Calculated properties

Ir7Er4Ge6 (Im-3m) | r2SCAN meta-GGA | mean on site force constant (Er) 135 N/m | mean on site force constant (Ir) 208 N/m | mean on site force constant (Ge) 183 N/m
CrSr2BaO5 (I4/mcm) | r2SCAN+U | mean on site force constant (Ba) 90 N/m | mean on site force constant (Sr) 114 N/m | mean on site force constant (Cr) 525 N/m | mean on site force constant (O) 160 N/m
Dy2OS2 (P21/c) | r2SCAN meta-GGA | mean on site force constant (Dy) 175 N/m | mean on site force constant (O) 174 N/m | mean on site force constant (S) 113 N/m
K3Lu(PO4)2 (P21/m) | r2SCAN meta-GGA | mean on site force constant (K) 48 N/m | mean on site force constant (Lu) 256 N/m | mean on site force constant (P) 1009 N/m | mean on site force constant (O) 320 N/m
PdBiSbO6 (P312) | r2SCAN meta-GGA | mean on site force constant (Bi) 128 N/m | mean on site force constant (Pd) 617 N/m | mean on site force constant (Sb) 542 N/m | mean on site force constant (O) 209 N/m
1T-TaSe2 (P-3m1) | r2SCAN+rVV10 | mean on site force constant (Ta) 176 N/m | mean on site force constant (Se) 155 N/m
Rh3La (R-3m) | r2SCAN meta-GGA | mean on site force constant (La) 82 N/m | mean on site force constant (Rh) 137 N/m
V4SrFr2O12 (P4/mmm) | r2SCAN+U | mean on site force constant (Fr) 42 N/m | mean on site force constant (Sr) 80 N/m | mean on site force constant (V) 795 N/m | mean on site force constant (O) 252 N/m